First-principles data

With GGA-PBE, we obtain for BaCaTi2O6 (Amm2) (on the lattice of BaSrTi2O6) (remark: doubtful) a m_h* (harmonic average over directions) of 1.262 m₀.

Calculations on Ag2PbPAs (P4mm, No. 99) with GGA-PBEsol yield an enthalpy of formation of 0.2 eV/atom.

With rigid-ion Morse (force field), we obtain for SnSi2O6 (C2, No. 5) a compression modulus of 22 GPa.

With GGA-PBEsol, we obtain for double perovskite Ba2ZnMoO6 ((001)-plane biaxial strain: -0.75%) a strain energy of 0.946 meV/atom and a mean in-plane stress σ_∥ (positive = tensile) of -1.425 GPa.

With GGA-PBEsol, we obtain for GeSi2N4 (P2_1/m, No. 11) (pressure: 15 GPa) an average electron effective mass of 0.49 m₀.

Calculations on Sr2PbNbO6 (P4/mmm, No. 123) with DFT-LDA yield a V/N of 15 A^3/atom.

With optB88-vdW, we obtain for SrBrI (P3m1, No. 156) a compression modulus of 14 GPa.

With GGA-PBE, we obtain for EuMnO2 (R-3m) (+2% biaxial strain in the (0001) plane, other dimensions held) (remark: not the ground state) an avg. NN distance r_NN of 2.387 angstrom, a shortest O nearest-neighbour distance of 2.354 angstrom and a longest O bond length in the first coordination shell of 2.488 angstrom.